DFT results

vdW-DF2 gives the (100) Ba$_{2}$Cu$_{3}$O$_{2}$Se$_{2}$ surface [I4/mmm] (thickness t = 8.0 Å) a calculated band-gap energy of 0.00 eV.